gas-phase dissociative ionization e⁻ + SiHMeCl2 → SiHCl2 + CH3⁺ + 2 e⁻ by CCSD(T)//ωB97X-D3(BJ) (remark: not checked against measurements) -> reaction threshold energy from thermochemistry at 0 K 13.77 eV
electron-induced cleavage of a free Rh(CO)(NH3) molecule into neutral Rh(NH3), the CO⁺ fragment ion and 2 outgoing electrons by r²SCAN-D4//ωB97X-D3(BJ) (remark: not checked against measurements) -> reaction threshold energy from thermochemistry at 0 K 16.89 eV
gas-phase dissociative ionization e⁻ + Si(nPr)Cl → SiCl⁺ + nPr + 2 e⁻ by PBE0-D3(BJ)//ωB97X-D3(BJ) (remark: not checked against measurements) -> reaction threshold energy from thermochemistry at 0 K 10.31 eV
gas-phase dissociative electron attachment e⁻ + Co(NMe2) → Co⁻ + NMe2 by B2GP-PLYP-D3(BJ)//ωB97X-D3(BJ) (remark: not checked against measurements; a ground state's spin is unsure) -> reaction threshold energy from thermochemistry at 0 K 0.97 eV
SiCl⁺ + NH2 + 2e⁻ channel in electron ionization of gas-phase SiCl(NH2) by PBE0-D3(BJ)//ωB97X-D3(BJ) (remark: not checked against measurements) -> reaction threshold energy from thermochemistry at 0 K 11.82 eV
the gas-phase dissociative electron attachment e⁻ + In(OAc) → In + OAc⁻ by r²SCAN-D4//ωB97X-D3(BJ) (remark: not checked against measurements) -> reaction threshold energy from thermochemistry at 0 K 1.23 eV
dissociative attachment of a free electron to TiHF (gas phase, products TiF⁻ and H) by B2GP-PLYP-D3(BJ)//ωB97X-D3(BJ) (remark: not checked against measurements) -> reaction threshold energy from thermochemistry at 0 K 1.84 eV
the gas-phase dissociative electron attachment e⁻ + CHClBr → CHCl⁻ + Br by ωB97M-V//ωB97X-D3(BJ) (remark: not checked against measurements) -> reaction threshold energy from thermochemistry at 0 K 1.69 eV
gas-phase dissociative ionization e⁻ + WEtF5 → WEtF4⁺ + F + 2 e⁻ by ωB97M-V//ωB97X-D3(BJ) (remark: not checked against measurements) -> reaction threshold energy from thermochemistry at 0 K 12.47 eV
gas-phase dissociative electron attachment e⁻ + SnMe2(SiH3) → SnMe2⁻ + SiH3 by CCSD(T)//ωB97X-D3(BJ) (remark: not checked against measurements) -> reaction threshold energy from thermochemistry at 0 K 0.84 eV
the gas-phase dissociative electron attachment e⁻ + ICl → I⁻ + Cl by ωB97M-V//ωB97X-D3(BJ) (remark: not checked against measurements) -> reaction threshold energy from thermochemistry at 0 K -0.89 eV
the gas-phase dissociative ionization e⁻ + MoO2Cl(OEt) → MoOCl(OEt)⁺ + O + 2 e⁻ by ωB97M-V//ωB97X-D3(BJ) (remark: not checked against measurements) -> reaction threshold energy from thermochemistry at 0 K 14.22 eV
electron-induced ion-pair dissociation of gaseous Ir(CO)(PH3) into CO⁺ and Ir(PH3)⁻ by B2GP-PLYP-D3(BJ)//ωB97X-D3(BJ) (remark: not checked against measurements; a ground state's spin is unsure) -> reaction threshold energy from thermochemistry at 0 K 15.90 eV
the gas-phase dissociative ionization e⁻ + GeH(NH2)3 → Ge(NH2)3⁺ + H + 2 e⁻ by CCSD(T)//ωB97X-D3(BJ) (remark: not checked against measurements) -> reaction threshold energy from thermochemistry at 0 K 9.53 eV
dissociation of an isolated SiFBr3 molecule into SiBr3 and F⁻ upon capture of a free electron by ωB97M-V//ωB97X-D3(BJ) (remark: not checked against measurements) -> reaction threshold energy from thermochemistry at 0 K 3.09 eV
gas-phase dissociative ionization e⁻ + isoprene → CH3CCH2⁺ + C2H3 + 2 e⁻, parent molecule: 2-methyl-1,3-butadiene by PBE0-D3(BJ)//ωB97X-D3(BJ) -> reaction threshold energy from thermochemistry at 0 K 12.20 eV
gas-phase dissociative ionization e⁻ + In(CH2tBu)Cl2 → InCl2 + CH2tBu⁺ (rearranged) + 2 e⁻ by PBE0-D3(BJ)//ωB97X-D3(BJ) (remark: not checked against measurements) -> reaction threshold energy from thermochemistry at 0 K 8.96 eV
gas-phase ion-pair dissociation e⁻ + POCl2 → PCl2⁺ + O⁻ + e⁻ by CCSD(T)//ωB97X-D3(BJ) (remark: not checked against measurements) -> reaction threshold energy from thermochemistry at 0 K 11.99 eV
electron-induced ion-pair dissociation of gaseous InCl2(AsH3) into AsH3⁺ and InCl2⁻ by B2GP-PLYP-D3(BJ)//ωB97X-D3(BJ) (remark: not checked against measurements) -> reaction threshold energy from thermochemistry at 0 K 6.72 eV
gas-phase dissociative electron attachment e⁻ + GeMe2Cl2 → GeMeCl2⁻ + CH3 by r²SCAN-D4//ωB97X-D3(BJ) (remark: not checked against measurements) -> reaction threshold energy from thermochemistry at 0 K 0.33 eV
gas-phase dissociative electron attachment e⁻ + SiCl3(OiPr) → SiCl2(OiPr)⁻ + Cl by B2GP-PLYP-D3(BJ)//ωB97X-D3(BJ) (remark: not checked against measurements) -> reaction threshold energy from thermochemistry at 0 K 2.26 eV
dissociation of an isolated CCl3I molecule into CCl3 and I⁻ upon capture of a free electron by PBE0-D3(BJ)//ωB97X-D3(BJ) (remark: not checked against measurements) -> reaction threshold energy from thermochemistry at 0 K -1.46 eV
the gas-phase dissociative electron attachment e⁻ + MoOS2 → MoOS + S⁻ by ωB97M-V//ωB97X-D3(BJ) (remark: not checked against measurements; unsure, as CCSD(T) disagrees) -> reaction threshold energy from thermochemistry at 0 K 1.84 eV
the gas-phase ion-pair formation e⁻ + TiF4(NHMe2) → TiF3(NHMe2)⁺ + F⁻ + e⁻ by r²SCAN-D4//ωB97X-D3(BJ) (remark: not checked against measurements) -> reaction threshold energy from thermochemistry at 0 K 8.96 eV